First-principles data

* SiN(CH3)2 on the mixed nickel/silicon-terminated NiSi (111) surface: RPBE//rev-vdW-DF2 (remark: the same calculation in rev-vdW-DF2 missed its lab check) formation energy relative to CH4(g), NH3(g), SiH4(g) and H2(g) 1.65 eV
* gas-phase dissociative electron attachment e⁻ + RuCpEt(CO)2 → RuEt(CO)2 + Cp⁻: ωB97M-V//ωB97X-D3(BJ) (remark: not checked against measurements) minimum energy thermochemically required for the reaction at 0 K 1.96 eV
* a-InGaZnO4 with interstitial O, charge 0, as a peroxide ion, with O bonded to In at 2.15 Å, Ga at 2.20 Å, In at 2.30 Å, and O bonded to Ga at 1.95 Å, Zn at 2.13 Å: DFT (r2SCAN) (remark: a learned potential made the glass) O–O bond length 1.472 Å, ω_max of the defect (harmonic, host fixed) 899 cm-1, average net Bader charge on that O -0.72 e
* amorphous HfO2 surface with an OH density of 6.7 nm⁻², reaction [C2H5S]* + Hf(NMe2)4 → NMe2* + [C2H5S]Hf(NMe2)3 (Hf(NMe2)4 = tetrakis(dimethylamido)hafnium) at a full inhibitor layer of ethanethiol (bound by EtSH + OH* → C2H5S* + H2O; 3.3 per nm²), less one molecule per cell,, lateral cell area 1.19 nm², under 10 Pa of gas: transition-state theory on optB88-vdW//r2SCAN+rVV10 (remark: not checked against measurements; an unconfirmed saddle; in the adsorbed product the ligand only bridges to the surface; one patch of a glass that a learned potential made; the separated products may be too high; with estimated vibrations) log10 of the net rate per site in s⁻¹ at 150 °C, ignoring competing reactions -2.3, log10 of the net rate per site in s⁻¹ at 250 °C, ignoring competing reactions -2.0, log10 of the net rate per site in s⁻¹ at 350 °C, ignoring competing reactions -2.9
* C vacancy near the interface of SiO2 on 4H-SiC(11-20), 0.8 Å into the 4H-SiC from interface 2, at a site bonded to 1 O + 3 Si, Fermi level at the VBM of 4H-SiC, against graphite: DFT (r2SCAN) (remark: one site in one model; a charge may be bound only by the small cell; an unsure charge correction; not checked against measurements) defect formation energy in charge state -3 6.80 eV
* gaseous Ru(CO)(PMe3)⁺, doublet, cation of: carbonyl(trimethylphosphine)ruthenium: ωB97X-D3(BJ) zero-point vibrational energy 3.380 eV
* HCl on Ir(111): r2SCAN+rVV10//rev-vdW-DF2 (remark: the same calculation in rev-vdW-DF2 missed its lab check) binding energy to the surface (negative if bound) -0.39 eV
* substitutional Mg on the Ta site in amorphous Ta2N, mean value over the sites sampled: DFT (r2SCAN) (remark: not checked against measurements; a learned potential made the glass) substitution energy relative to bulk Mg and bulk Ta 0.77 eV
* 180° domain boundary on (21-30) in wurtzite CuI, IDB* inversion domain boundary, kinks every 2½ unit cells, wall step by motion of these kinks, biaxial strain of -3% normal to the c axis: r2SCAN+rVV10 (remark: not checked against measurements) polarization difference across the domain wall 58.5 μC cm⁻²
* gaseous SnF3Br⁻, doublet, anion of: bromotrifluorotin: ωB97X-D3(BJ) maximum F-Sn-F angle 99 °
* antipolar orthorhombic (Pbca) Hf0.5Zr0.5O2 with N on 3.12% of the anion sites and compensating vacancies on 1.56% of the O sites, stress-free, one quasi-random Hf16Zr16O61N2 cell: HSE06 on r2SCAN+rVV10 geometries (remark: not checked against measurements) energy of the highest filled state with respect to the polar Pca2_1 phase's, with the anions as the alignment reference 0.03 eV, conduction band minimum relative to that of the polar Pca21 phase (aligned at the anions) 0.03 eV
* gaseous Se(OH)2, name: dihydroxoselenium: ωB97M-V//ωB97X-D3(BJ) Se 4p AO contribution to the excess-electron MO (optimized anion) 68 %, O 2p AO contribution to the excess-electron MO (optimized anion) 29 %, rms radius of the anion orbital holding the extra electron after geometry relaxation 1.7 Å
* Si(100)-(2×1) slab fully H-capped at the dimers, one H per dimer atom, etch step (*Si)2(*SiH)SiH + HF(g) + NH3(g) → (*Si)2(*SiH)SiF + H2(g) + NH3(g) (HF replacing H, with NH3 as the proton's relay), 1.18 nm² supercell: rev-vdW-DF2//r2SCAN+rVV10 (remark: r2SCAN+rVV10 missed its lab check on barriers; a barrierless path may exist; a higher saddle may lie on the way; the saddle covers only a later part of the step; the saddle covers only part of the step) reverse activation energy from the adsorbed products 0.98 eV
* atomic B on the stepped Mo(321) surface, B coverage 1.8 atoms/nm², lowest-energy site: rev-vdW-DF2 (remark: this method missed its lab check on pure metals) energy of adsorption per boron atom from BH3 gas with 3/2 H2 gas given off (negative for an exothermic process) -1.28 eV
* TiBaO3 (P4mm, no. 99), tetragonal perovskite structure, in shear on (001) along [010], other stresses relaxed: DFT (r2SCAN) (remark: in r2SCAN the structure is unstable, or nearly so, even before it's strained) bond distance r_Ti–O (bond with the largest elongation, shear strain 10.5%) 2.211 Å, bond distance r_Ti–O (bond with the largest elongation, shear strain 12.2%) 2.198 Å, bond distance r_Ti–O (bond with the largest elongation, shear strain 13.1%) 2.190 Å, bond distance r_Ti–O (bond with the largest elongation, shear strain 14%) 2.182 Å, bond distance r_Ti–O (bond with the largest elongation, shear strain 15.8%) 2.162 Å, bond distance r_Ti–O (bond with the largest elongation, shear strain 17.5%) 2.144 Å
* reaction Ru(C6H6)(chd)* → Ru(C6H6)* + chd* on Ru(0001) precovered with 7.5 O per nm², 1.59 nm² cell, chd: 1,3-cyclohexadiene: rev-vdW-DF2 stretched Ru-C bond length in the TS geometry (bond breaking) 3.44 Å, magnitude of the TS imaginary frequency with the slab atoms held fixed 41 cm-1, q_Bader(ads) at the TS 0.36 e, change in forward activation energy on including zero-point energy -0.08 eV